Simulation summary

orthorhombic Pb2LaNbO6 (Pmm2) (-1% uniaxial deformation along [001]) was studied in MACE-MPA-0 (machine-learned potential), where its volume equals 18 Å³/atom.

orthorhombic Hf2ZrTiO8 (Pmm2) was studied in MACE-MPA-0 (machine-learned potential), where its formation energy equals -3.4 eV/atom.

cubic ScCd3C (Pm-3m) (constrained to the ScAg3C lattice) was studied in LDA (remark: doubtful), where its density of states within about 0.2 eV of the Fermi level equals 0.368 states/eV per atom and its elastic constant C11 equals 278.3 GPa.

Within r²SCAN, trigonal CrZrHfN3 (P3m1) (constrained to the CrTiHfN3 lattice) is found to have a computed band gap of 0.0 eV.